Calculated properties

CaCdC$_{2}$O$_{6}$ (P2$_{1}$/c, #14) / PBE+D3(BJ) (remark: doubtful: it includes the strain energy of another functional's geometry) / formation energy: -1.84 eV per atom
InMnPCl (R3m, #160), isolated sheet, 1 layer / rev-vdW-DF2 / formation energy: -0.34 eV per atom
Ni2GaAs (Pmc21) / PBEsol / formation energy: -0.38 eV per atom
HfNi$_{2}$GaAs (I4mm, #107) / MACE-MPA-0 (machine-learned potential) / formation energy: -0.48 eV per atom
ZrSnS$_{2}$TeSe, isolated sheet / PET-OMAD-S (machine-learned potential) / formation energy: -0.78 eV per atom
Sn$_{2}$CGe (R3m, #160) / PBE / formation energy: 0.65 eV per atom
AgPb$_{4}$O$_{4}$Cl (P4/n, #85), isolated sheet, 1 layer / rev-vdW-DF2 / formation energy: -1.02 eV per atom
orthorhombic MgSiN$_{2}$ (Pna2$_{1}$, #33) / PBE (remark: doubtful: it includes the strain energy of another functional's geometry) / formation energy: -1.12 eV per atom